DFT results

An ultrathin sheet of ordered Mg₀.₅Cd₀.₅I₂ was studied in r2SCAN meta-GGA, where its calculated electronic band gap equals 2.81 eV.
ordered ZrS₁.₂₅Se₀.₇₅ (space group Pm) was studied in PBE+D3(BJ), where its volume equals 22.7 A^3/atom.